According to r2SCAN, amorphous Zn₀.₅₄Sn₀.₄₆O₁.₄₆ (remark: a learned potential made the glass) has an ε(0) of 14.3.